Computed values

We ran r2SCAN+rVV10 on dicobalt hexacarbonyl tert-butylacetylene adsorbed on Si(100)-(2×1), with one H on each dimer atom (coverage 0.42 per nm², intact) and found that its net Bader charge of the adsorbate is -0.04 e and its adsorbate-induced shift of the vacuum level is 0.17 eV.
When Si at the Hf position neighboring N at the O position in monoclinic HfO₂ (No. 14) (charge 0, spin 1/2, on the O site with 4 Hf at a mean 2.20 Å, about C1 symmetry, nucleus: O with 3 Hf at 2.06 to 2.15 Å, 2.39 Å from the atom with the most spin) is calculated with HSE06 hybrid DFT (remark: this charge is never the stable one), the ¹⁷O A-tensor eigenvalue of smallest magnitude is -26.1 MHz, the intermediate-magnitude principal value of the ¹⁷O hyperfine tensor is -26.4 MHz, the principal component of A(¹⁷O) with the largest absolute value is -101 MHz and the core spin-polarisation contribution to A_iso(¹⁷O) is 20.9 MHz.
When LiTaO3 (R3c) (LiNbO3-type structure, in shear on (01-12) along [01-1-1], other stresses relaxed) is calculated with r2SCAN meta-GGA, the length of the most stretched Li–O bond at 14% shear strain is 2.214 Å, the length of the most stretched Li–O bond at 14.9% shear strain is 2.231 Å and the length of the most stretched Li–O bond at 15.8% shear strain is 2.248 Å.
We ran r2SCAN+rVV10 on the reaction RuCp2 → C10H9Ru* + H* (by C-H scission; RuCp2 = bis(cyclopentadienyl)ruthenium) at a full inhibitor layer of bis(dimethylamino)dimethylsilane (bound by SiMe2(NMe2)2 → SiC6H17N2* + ½ H2; 1.9 per nm²) on bare Ru(0001) (1.57 nm² cell) (remark: an unconfirmed saddle; the inhibitors move aside, over an unknown barrier) and found that its interatomic distance between the reacting carbon and hydrogen atoms at the transition state is 1.57 Å, its interatomic distance between the reacting hydrogen and ruthenium atoms at the transition state is 1.62 Å and its interatomic distance between the reacting carbon and ruthenium atoms at the transition state is 2.10 Å.
When BF₃ on β-Si₃N₄(0001) with surface coverages of 6.0 NH₂/nm² and 6.0 NH/nm² (non-dissociative adsorption, θ = 0.67 nm⁻²) is calculated with RPBE-D3//r2SCAN+rVV10 (remark: not checked against measurements), the E_ad (negative values indicate attraction to the surface) is -1.31 eV.
We ran LAK on r2SCAN geometries on an O atom (bonded to 2 In and 2 Zn; 2.94 Å from the defect) at interstitial H (charge +1; as a hydroxyl; nearest metals Zn at 2.4 Å, In at 2.6 Å, In at 2.6 Å, Ga at 2.9 Å and Ga at 3.0 Å) in amorphous In-Ga-Zn oxide (In:Ga:Zn = 1:2:1) (remark: such values missed their lab check; a learned potential made the glass) and found that its electric quadrupole coupling constant C_Q of the O-17 nucleus is 1.79 MHz.
When the gas-phase reaction SiCl(CH3)3 + cyclo[OSiH2OSiH2] → Si(CH3)3(OSiH2OSiH2Cl) (second reactant: a molecular model of a siloxane ring of two Si; surface modeled: silica) is calculated with PBE0-D3(BJ)//ωB97X-D3(BJ) (remark: not checked against measurements), the enthalpy of reaction at 298 K is -136.9 kJ/mol.
We ran HSE06 + transition-state theory with a kT/h prefactor on a Si dangling bond (backed by three Si, a centre of the Pb family) near the interface of (001) silicon with a Si₂N₂O overlayer (0.8 Å into the Si from interface 1, total charge 0, reaction: Si• + HF → Si-F + H) (remark: one path at one site in one model; the released atom ends up bonded, not free; an end point may not be fully relaxed; not checked against measurements) and found that its decadic logarithm of the ZPVE-corrected rate constant of the reverse reaction in s⁻¹ at 125 °C is -9.0 and its decadic logarithm of the ZPVE-corrected rate constant of the reverse reaction in s⁻¹ at 400 °C is 0.2.